At the PBEsol on r²SCAN+rVV10 geometries level, a free-standing (001) slab of polar orthorhombic (Pca21) Hf$_{0.5}$Zr$_{0.5}$O$_2$ with 6 cation layers (polar c axis, alternate Hf and Zr layers, 1 × 2 in-plane cell, OH⁻/H⁺ passivation (2 of each, OH⁻ on the positive face, H⁺ on the negative face), 2 In-for-Hf substitution and 1 O vacancy per 53 Å² cell, dopants in the outermost cation plane at the negative face) (remark: not checked against measurements; includes a lasting rearrangement of the host) shows an energy of solution per In ion, bixbyite In$_2$O$_3$ taken up, monoclinic HfO$_2$ given off of -0.228 eV per In.
According to PBEsol on r²SCAN+rVV10 geometries, anatase TiO$_2$ (101) (bulk I41/amd, free-standing slab, 6 cation layers) ((2×1) surface supercell, unpassivated, 2 In_Ti + 1 V_O per 39 Å², dopants in the top cation layer) (remark: not checked against measurements) has a solution energy (taking up bixbyite In2O3 and giving off rutile TiO2) of 1.162 eV per In and a change in vacuum-level discontinuity on dopant incorporation (surface near the dopants minus remote surface) of -0.56 eV.